Cs4GeS4 [P42/nmc] by r2SCAN+rVV10 => band centre from the valence band top (filled shells, S 3p) -1.10 eV
MnCa2F6 [P42/mnm] by r2SCAN+U => electron density of states mass 0.37 m_e, effective density of conduction states at 300 K 5.6e+18 per cm³, distance to the next conduction band of its spin 1.23 eV, distance to the conduction bottom of the other spin 0.34 eV, hole mass 7.1 m_e, hole density of states mass 12 m_e
Na4Zn2GeSi [Amm2] by r2SCAN => electrons per atom (filled shells, Si 3p) 4.0, band centre from the Fermi level (filled shells, Si 3p) -1.77 eV
Zn8Cu4Sc [I4/mmm] by r2SCAN => width of hyperbolic range 0.00 eV, mean interband ε2 from 800 to 2500 nm 56
MnNb2Hf [Immm] by r2SCAN => absorption of a small sphere in water (400 to 700 nm) 9.0 μm²/μm³, absorption of a small sphere in water (700 to 1350 nm) 4.1 μm²/μm³
FeLa2Si2 [C2/m] by r2SCAN => magnon bandwidth 135 meV, fastest magnon speed 74 km/s
PdCo2Ti8Sb4 [I-42m] by r2SCAN => mean Bader charge (Ti) 1.14 e, mean Bader charge (Co) -1.79 e, mean Bader charge (Pd) -0.61 e, mean Bader charge (Sb) -1.24 e
VCr2O5 [I41/amd] by r2SCAN+U => Curie Weiss temperature 33 K
VWMo14 [Cmmm] by r2SCAN => resistivity times mean free path along worst axis 7.52 ×10⁻¹⁶ Ω m²
VK4S4 [P42/nmc] by r2SCAN+rVV10 => energy above hull 0.0 meV/atom, cohesive energy 3.69 eV/atom, density 2.17 g/cm³
Y2Se [Cmcm] by r2SCAN+rVV10 => states at the Fermi level per eV per atom of its element (Y 4d) 0.86, states at the Fermi level per eV per atom of its element (Se 4p) 0.089
Sn4CdRb3 [Pmmn], Sn-119 Mossbauer data by r2SCAN => mean isomer shift against CaSnO3 or SnO2 2.35 mm/s